Calculated properties

Calculations on an antiparallel bilayer of PtS2 on GaS with its upper layer shifted 5/12 of the cell's long diagonal from AbbA AcB stacking (sites lettered from the bottom, anions in capitals, strained to a common lattice, AbbA BaC is at 1/3) with r²SCAN+rVV10 (remark: not checked against measurements) yield a stacking energy relative to AbbA BaC of 8.19 meV per unit cell, an interlayer spacing d (between the facing atomic planes) of 3.178 Å and a ΔV (top vacuum − bottom vacuum) of -99.4 mV.
With r²SCAN+rVV10, we obtain for an antiparallel bilayer of PtSe2 on GaSe in AbbA CbA stacking (sites lettered from the bottom, anions in capitals, strained to a common lattice) (remark: not checked against measurements) a stacking energy relative to AbbA BaC of 0.96 meV per unit cell, an interlayer spacing d (between the facing atomic planes) of 3.152 Å, a ΔV (top vacuum − bottom vacuum) of -189.0 mV, an interlayer shear phonon frequency with the layers treated as rigid of 14.1 1/cm, a LB mode frequency (rigid-layer approximation) of 22.4 1/cm and an interlayer charge transfer (electrons moved from the lower to the upper layer) of 5.39 ×10¹² cm⁻².
Calculations on an antiparallel bilayer of ZrS2 on GaSe with its upper layer shifted 7/12 of the cell's long diagonal from AbbA AcB stacking (sites lettered from the bottom, anions in capitals, strained to a common lattice, AbbA BaC is at 1/3) with r²SCAN+rVV10 (remark: not checked against measurements) yield a stacking energy relative to AbbA BaC of -1.54 meV per unit cell, an interlayer spacing d (between the facing atomic planes) of 3.197 Å and a ΔV (top vacuum − bottom vacuum) of -68.1 mV.
Calculations on monolayer HfS2 on monolayer GaS in antiparallel AbbA CbA stacking (sites labeled bottom to top, uppercase for anions and lowercase for cations, strained to the same lattice parameter) with optB86b-vdW (remark: not checked against measurements; sensitive to the choice of valence shells) yield a stacking energy relative to AbbA BaC of -14.67 meV per unit cell and an interlayer spacing d (between the facing atomic planes) of 3.004 Å.